Calculated properties

| Formula | Symmetry | Functional | Net magnetic moment [μB/atom] | observed |
|---|---|---|---|---|
| BiCrO3 | P-1 | r2SCAN+U | 0.00 | BiCrO3 (C2/c): saturation moment per atom 0.01 μB (in a saturating field, approximate weak net moment of antiferromagnet, below 120 K) |
| CdGa4ON4 | P3m1 | r2SCAN meta-GGA | 0.00 | - |
| orthorhombic H$_2$MgN$_7$Ni$_2$OSc$_7$ | #47 | r2SCAN meta-GGA | 0.00 | - |
| NiPdO2 | I4122 | r2SCAN+U | 0.00 | - |